Computed values

## ZrInAl2 [I-4m2], (100) surface, 8.0 Å film
HSE06 results
remark: doubtful: it includes the strain energy of another functional's geometry
surface energy γ: 1.61 J m⁻²

## ScRh3Si7 [R-3c, rhombohedral], Ge_Si (8-fold site), on 1 of 28 sublattice sites
HSE06 results
DOS within ~0.4 eV of EF: 0.134 states/eV per atom

## Ir2CoZn(110) slab [P4mm, tetragonal], 5.7 Å thick film
BEEF-vdW results
DOS within ~0.2 eV of EF: 1.234 states/eV per atom
near-EF spin polarization: -17.12 %
maximum site-projected spin moment: 1.555 Bohr magnetons

## LuB2C(010) slab [Pbam, orthorhombic], 13.5 Å thick film
HSE06 results
remark: doubtful: it includes the strain energy of another functional's geometry
surface energy γ: 3.11 J m⁻²

## YFeF6 [Fm-3m, cubic]
LDA results
remark: doubtful
electron effective mass: 3.96 m₀

## Sc6Sb5Se [C2/m, monoclinic], Vac_Sb^0 (site 1 of 3), supercell of 36 atoms
PBEsol results
DOS within ~0.4 eV of EF: 0.381 states/eV per atom

## Mn2Al3Ga3 [C222, orthorhombic]
HSE06 results
DOS within ~0.4 eV of EF: 0.355 states/eV per atom
near-EF spin polarization: -14.91 %
maximum site-projected spin moment: 4.093 Bohr magnetons

## Sc2In3AlN6 [P31m, trigonal]
MN15-L results
median photon energy of the optical transitions: 6.285 eV

## YAu4 [C2/m]
optB88-vdW results
DOS within ~0.4 eV of EF: 0.280 states/eV per atom

## CaY2As2(100) slab [P4/mbm, tetragonal], 7.8 Å thick film
PBEsol results
DOS within ~0.2 eV of EF: 0.608 states/eV per atom

## LaNiRhSn2 [P4/nmm]
PBEsol results
lowest zone-center optical phonon frequency (negative if imaginary): 60.67 cm⁻¹

## CuBiO3 [P21/c], (001) surface, 4.2 Å film
HSE06 results
E_vac − E_CBM: 4.53 eV

## Pt3Ge2 [Cmcm, orthorhombic], Ta_Ge (7-fold site), on 1 of 12 sublattice sites
LDA results
DOS within ~0.4 eV of EF: 0.385 states/eV per atom

## TiW7 [P-4m2, tetragonal], Ag_Ti, on 1 of 4 sublattice sites
PBEsol results
DOS within ~0.4 eV of EF: 0.636 states/eV per atom

## Bi3SbGa2Te9 [Cm, monoclinic], two-dimensional (2D) nanosheet, 2-layer
r²SCAN+rVV10 results
calculated smallest direct gap: 0.610 eV

## Ag5Se4 [I4/m, tetragonal]
r2SCAN results
remark: doubtful: it includes the strain energy of another functional's geometry
E_f: -0.02 eV per atom

## wolframite-type FeMoO4 [P2/c], (110) surface, 7.1 Å film
HSE06 results
remark: doubtful: it includes the strain energy of another functional's geometry
surface energy γ: 1.40 J m⁻²

## PtNi2Cu3(11-20) slab [P3m1, trigonal], 3.9 Å thick film
PBEsol results
calculated Eg: 0.00 eV

## Sn3Ge2Si3 [P3m1, trigonal], Vac_Si^0 (site 2 of 3), supercell of 32 atoms
PBEsol results
DOS within ~0.4 eV of EF: 0.248 states/eV per atom

## O3-LiMoO2(10-10) slab, 6.4 Å thick film
r2SCAN results
surface energy γ: 1.98 J m⁻²

## SrPdGa [P-62m, hexagonal]
LDA results
calculated Eg: 0.00 eV

## WRhPt14 [P4/mmm, tetragonal], Vac_Pt^0 (site 2 of 5), supercell of 32 atoms
HSE06 results
DOS within ~0.4 eV of EF: 0.903 states/eV per atom

## Sc6TeO12 [R-3, rhombohedral], Ti_Sc, on 1 of 12 sublattice sites
PBEsol results
remark: doubtful: the cell isn't fully relaxed
M_tot per cell: 1 Bohr magnetons
maximum site-projected spin moment: 0.144 Bohr magnetons

## CrMn2Al [P4/mmm], (110) surface, 6.0 Å film
PET-OMat-S (machine-learned potential) results
surface energy γ: 2.23 J m⁻²

## Ni6In2N(111) slab [Fm-3m, cubic], 4.3 Å thick film
r²SCAN+rVV10 results
surface energy γ: 1.65 J m⁻²

## KSr2InBr6 [R3, rhombohedral], K_Sr^0 (site 2 of 2), supercell of 30 atoms
HSE06 results
calculated largest energy gap near the Fermi level: 2.771 eV
calculated electronic gap between occupied and empty levels: 0.836 eV
M_tot per cell: 1 Bohr magnetons
maximum site-projected spin moment: 0.378 Bohr magnetons

## CrPd14Ga [P4/mmm, tetragonal], Vac_Pd^0 (site 3 of 5), supercell of 32 atoms
PBEsol results
DOS within ~0.4 eV of EF: 1.270 states/eV per atom
near-EF spin polarization: 16.84 %
maximum site-projected spin moment: 2.851 Bohr magnetons

## Zn4CdS4Se [I-4, tetragonal]
PBEsol results
E_f: -0.76 eV per atom

## CoAsP [P21/c]
HSE06 results
E_f: -0.40 eV per atom

## La3Ni4Ga2(010) slab [C2/m, monoclinic], 6.3 Å thick film
LDA results
DOS within ~0.2 eV of EF: 0.836 states/eV per atom

## Ba2InO3Cl(100) slab [P4/nmm, tetragonal], 4.2 Å thick film
vdW-DF results
ionisation energy: 4.88 eV

## Hf2PtPdGe2 [Cm, monoclinic]
PBEsol+DMFT results
largest long-lived d-shell local moment in the paramagnetic state: 0.022 Bohr magnetons
highest instantaneous on-site magnetic moment of the d electrons: 0.847 Bohr magnetons